First-principles data

[GFN1-xTB (tight binding)] ordered Sn0.5Ge0.25Si0.25 [#160], at 0.5 GPa: lowest optical phonon frequency at Γ (imaginary shown as negative) = 35.08 cm⁻¹
[rev-vdW-DF2] ordered W0.5Mo0.5Te2 [#187]: lowest optical phonon frequency at Γ (imaginary shown as negative) = 24.11 cm⁻¹
[PW91] W2Zr [#227], -3.6% biaxial strain in the (001) plane, other dimensions held: lowest optical phonon frequency at Γ (imaginary shown as negative) = 134.4 cm⁻¹
[PET-OMAD-S (machine-learned potential)] SnScSe2I [#119]: lowest optical phonon frequency at Γ (imaginary shown as negative) = 23.44 cm⁻¹
[PET-MAD-S 1.6 (machine-learned potential)] GaCo2CuO4 [#12]: lowest optical phonon frequency at Γ (imaginary shown as negative) = -51.47 cm⁻¹
[MACE-MPA-0 (machine-learned potential)] Mn2AsCl [#187]: lowest optical phonon frequency at Γ (imaginary shown as negative) = -47.04 cm⁻¹
[MACE-MPA-0 (machine-learned potential)] InY2ScO6 [#146]: lowest optical phonon frequency at Γ (imaginary shown as negative) = 141.9 cm⁻¹
[DFT (PBEsol)] TaGe2 [#139], +3% uniaxial strain along [100], other dimensions held: lowest optical phonon frequency at Γ (imaginary shown as negative) = 154.7 cm⁻¹
[DFT (r2SCAN)] fluorite-type CoSi2 [#225]: lowest optical phonon frequency at Γ (imaginary shown as negative) = 340.4 cm⁻¹
[DFT (PBEsol)] TlMgSc2 [#225], on the lattice of Li2MgTl: lowest optical phonon frequency at Γ (imaginary shown as negative) = 170.1 cm⁻¹
[DFT (PBEsol)] In3GaP4 [P-43m], -2.4% uniaxial strain along [110]: lowest optical phonon frequency at Γ (imaginary shown as negative) = 62.42 cm⁻¹
[PET-OMat-S (machine-learned potential)] CuAu-ordered GaAlAs2 [P-4m2], +2% biaxial strain in the (001) plane, other dimensions held: lowest optical phonon frequency at Γ (imaginary shown as negative) = 89.12 cm⁻¹
[DFT (PBE)] periclase (MgO), -0.75% uniaxial strain along [110]: lowest optical phonon frequency at Γ (imaginary shown as negative) = 363.4 cm⁻¹, average electronic part of the relative permittivity = 3.157, directionally averaged long-wavelength refractive index = 1.777 [experiment: unstrained MgO (cubic, Fm-3m): electronic permittivity 2.964; unstrained MgO (periclase, Fm-3m): refractive index 1.73 (single crystal, visible)]
[SevenNet-0 (machine-learned potential)] SnHfSi2O8 [#71]: lowest optical phonon frequency at Γ (imaginary shown as negative) = 57.55 cm⁻¹
[DFT (PBEsol)] hexagonal close-packed Ir: lowest optical phonon frequency at Γ (imaginary shown as negative) = 125.5 cm⁻¹
[PET-OMat-S (machine-learned potential)] ordered Cd0.5Zn0.5O [#160], +2% biaxial strain in the (0001) plane: lowest optical phonon frequency at Γ (imaginary shown as negative) = 69.20 cm⁻¹
[PET-OMAD-S (machine-learned potential)] Al6WTi [#123], -1.6% biaxial strain in the (001) plane: lowest optical phonon frequency at Γ (imaginary shown as negative) = 122.5 cm⁻¹
[SevenNet-0+D3(BJ) (machine-learned potential)] AlGaAsSb [#25], -1% biaxial strain in the (001) plane: lowest optical phonon frequency at Γ (imaginary shown as negative) = 74.32 cm⁻¹
[DFT (PBEsol)] anatase HfO2: lowest optical phonon frequency at Γ (imaginary shown as negative) = 116.4 cm⁻¹
[DFT (PBEsol)] Na3BrI2 [#123]: lowest optical phonon frequency at Γ (imaginary shown as negative) = -39.87 cm⁻¹, average electronic part of the relative permittivity = 3.676
[PET-OMAD-S (machine-learned potential)] Pb3Ge5 [#6]: lowest optical phonon frequency at Γ (imaginary shown as negative) = 31.19 cm⁻¹
[PET-OMAD-S (machine-learned potential)] HfTiSi [#194], +2.4% biaxial strain in the (0001) plane, other dimensions held: lowest optical phonon frequency at Γ (imaginary shown as negative) = 102.2 cm⁻¹
[AM05] Ge3S2Se [#164]: lowest optical phonon frequency at Γ (imaginary shown as negative) = -89.76 cm⁻¹
[DFT (PBE)] perovskite CdCsF3: lowest optical phonon frequency at Γ (imaginary shown as negative) = 73.16 cm⁻¹, average electronic part of the relative permittivity = 2.611, directionally averaged long-wavelength refractive index = 1.616, optical anisotropy Δn (ne − no) = 0.000
[rev-vdW-DF2] BO2N, two-dimensional structure, -1% uniaxial strain in its plane, at right angles to a shortest lattice vector: lowest optical phonon frequency at Γ (imaginary shown as negative) = 208.8 cm⁻¹
[Stillinger-Weber (force field)] ordered Cd0.875Hg0.125Te [#8]: lowest optical phonon frequency at Γ (imaginary shown as negative) = 49.07 cm⁻¹
[AM05] ZrGeO4 [Cmmm]: lowest optical phonon frequency at Γ (imaginary shown as negative) = 110.7 cm⁻¹
[DFT (PBE)] HfSrSb2S2 [#99]: lowest optical phonon frequency at Γ (imaginary shown as negative) = -104.4 cm⁻¹
[PET-OMAD-S (machine-learned potential)] CdCu2GeTe4 [#82]: lowest optical phonon frequency at Γ (imaginary shown as negative) = 44.59 cm⁻¹
[PET-OMat-S (machine-learned potential)] Cr2Pt2SnSb [R3m] (remark: not the ground state): lowest optical phonon frequency at Γ (imaginary shown as negative) = 53.37 cm⁻¹
[PET-OMAD-S (machine-learned potential)] AgMo [#65]: lowest optical phonon frequency at Γ (imaginary shown as negative) = 58.10 cm⁻¹
[SevenNet-l3i5 (machine-learned potential)] marcasite-type FeSe2 [#58]: lowest optical phonon frequency at Γ (imaginary shown as negative) = 121.6 cm⁻¹